DFT results

Task: estimate the evGW0@PBEsol result for monoclinic LaScTa2O8 (C2, monoclinic) ((100) in-plane biaxial strain of -3%).
Answer: calculated E_g (direct) 5.995 eV

Q: What does HSE give for orthorhombic GaAlBP3 (C222_1, orthorhombic) (lattice fixed to that of GaAlBAs3)?
A: The calculated electronic band gap is 2.08 eV.

Task: estimate the r²SCAN result for Ba2MnTeO6 (Fm-3m) (-0.75% biaxial strain in the (001) plane) (remark: not the ground state).
Answer: calculated electronic band gap 0.58 eV

Task: estimate the OFR2 result for cubic TiTaMnNi (F-43m, cubic).
Answer: volume 13.5 Å³ per atom

Q: What does PBEsol+DMFT give for NbW2Mo5 (I4/mmm)?
A: The largest long-lived d-shell local moment in the paramagnetic state is 0.046 μ_B, the largest unscreened (instantaneous) d-shell local moment is 1.749 μ_B and the quasiparticle mass renormalisation is 1.075.

Task: estimate the rMS-RPBEl result for tetragonal MgAg6Al (P4/mmm, tetragonal).
Answer: formation energy from the elements -0.15 eV/atom

Task: estimate the PET-MAD-S 1.6 (machine-learned potential) result for half-Heusler MgPtSn.
Answer: formation energy from the elements -0.73 eV/atom

Q: What does GGA-PBEsol give for pseudocubic CdIn2Se4?
A: The volume is 28.2 Å³ per atom.

Q: What does r²SCAN give for In3As2Sb (Pmn21)?
A: The formation energy from the elements is -0.33 eV/atom.

Task: estimate the HSE12s result for tetragonal CaRuSn (P4/nmm, tetragonal) (remark: without LO-TO splitting).
Answer: highest optical phonon frequency at Γ 236 1/cm

Q: What does PET-OMat-S (machine-learned potential) give for tetragonal Rb4GaBr5 (I4, tetragonal) (lattice fixed to that of K4GaBr5)?
A: The lowest optical phonon frequency at Γ (imaginary shown as negative) is 36.58 1/cm.

Q: What does r²SCAN give for B19 VPt (Pmma)?
A: The formation energy from the elements is -0.60 eV/atom.

Q: What does GGA-PBEsol give for tetragonal RhPd5 (P4/mmm, tetragonal)?
A: The lowest optical phonon frequency at Γ (imaginary shown as negative) is 73.42 1/cm.

Task: estimate the optB88-vdW result for rhombohedral Sn4PN7 (R3, rhombohedral) (remark: doubtful: it includes the strain energy of another functional's geometry).
Answer: formation energy from the elements 0.24 eV/atom

Task: estimate the GGA-PBEsol result for tetragonal SrMg2La (P4/mmm, tetragonal) (remark: doubtful).
Answer: average band velocity magnitude at E_F 2.729 10⁵ m/s

Task: estimate the MACE-MPA-0 (machine-learned potential) result for rhombohedral CsRbK2MgAs2 (R3m, rhombohedral) (remark: without LO-TO splitting).
Answer: highest optical phonon frequency at Γ 370 1/cm

Task: estimate the r²SCAN result for orthorhombic CdB2O4 (Cccm, orthorhombic) (+1.6% strain applied along the [100] axis).
Answer: calculated E_g (direct) 3.781 eV

Task: estimate the vdW-DF3-opt2 result for cubic ZrNbV4 (F-43m, cubic).
Answer: volume 15.5 Å³ per atom

Task: estimate the SCAN result for hexagonal RhSn (P6_3/mmc, hexagonal).
Answer: average DOS within approximately ±0.2 eV of the Fermi level 0.363 states/eV per atom and average band velocity magnitude at E_F 8.008 10⁵ m/s

Task: estimate the r²SCAN result for orthorhombic Lu3ScSe3O4 (Amm2, orthorhombic) (lattice fixed to that of Lu3ScS3O4) (remark: doubtful: the k-mesh, or the interpolation on it, may be too coarse).
Answer: ε(0) 28.6

Q: What does GGA-PBEsol give for LaTaN2O (Ima2)?
A: The formation energy from the elements is -2.05 eV/atom.

Task: estimate the r²SCAN result for orthorhombic Ta3NbPt4 (Fmm2, orthorhombic).
Answer: ρ_calc 18.15 g/cm³, mean NN distance 2.784 Å, lattice parameter a 5.576 Å, unit cell dimension b 9.274 Å, lattice parameter c 10.02 Å and mean bond length at the Nb site for 12-fold coordination 2.841 Å

Q: What does PBEsol+DMFT give for MgMnCo4Au2N2 (I4/mmm)?
A: The calculated electronic band gap is 0.00 eV.

Task: estimate the PET-OMAD-S (machine-learned potential) result for orthorhombic BaPdAgSnGe (Imm2, orthorhombic) (remark: without LO-TO splitting).
Answer: highest optical phonon frequency at Γ 189 1/cm

Q: What does GGA-PBEsol give for monoclinic CsH2As (C2, monoclinic)?
A: The lowest optical phonon frequency at Γ (imaginary shown as negative) is 52.03 1/cm, the average electronic part of the relative permittivity is 4.574 and the n_avg (long-wavelength limit, mean over directions) is 2.139.

Q: What does r²SCAN give for orthorhombic Sr2SnO4 (Cmce, orthorhombic) ((100) in-plane biaxial strain of -1%)?
A: The lowest optical phonon frequency at Γ (imaginary shown as negative) is 29.78 1/cm.

Q: What does r²SCAN+D3(BJ) give for tetragonal Cu2ZnBr4 (I-42m, tetragonal)?
A: The volume is 24.6 Å³ per atom.

Task: estimate the vdW-DF3-opt1 result for L12 Pd3Sn (+3% equibiaxial strain in (110), other strain components zero).
Answer: energy relative to the unstrained structure 30.87 meV per atom and average in-plane stress (tensile positive) 9.712 GPa

Q: What does SevenNet-0+D3(BJ) (machine-learned potential) give for monoclinic Na2CdSiSe2Te2 (C2, monoclinic) (remark: without LO-TO splitting)?
A: The highest optical phonon frequency at Γ is 449 1/cm.

Q: What does HSE give for orthorhombic In4AlPAs4 (Imm2, orthorhombic)?
A: The calculated E_g (direct) is 0.940 eV.

Q: What does r²SCAN give for tetragonal CuGa3As2Te2 (P-4m2, tetragonal) ((110) in-plane biaxial strain of +0.5%)?
A: The energy relative to the unstrained structure is 0.372 meV per atom and the average in-plane stress (tensile positive) is 0.477 GPa.

Q: What does GGA-PBEsol give for orthorhombic MgSc2O4 (Cmcm, orthorhombic)?
A: The volume is 10.8 Å³ per atom.